Calculations on Ga_Si (site 3 of 4) in TiHfSi₄ [Amm2] (25% Ga) with r²SCAN+rVV10 yield a density of states within about 0.4 eV of the Fermi level of 0.283 states/eV per atom.
With PBEsol, we obtain for V_Ni⁰ in Al₇Ni [P-1] (32-atom cell) a density of states within about 0.4 eV of the Fermi level of 0.402 states/eV per atom.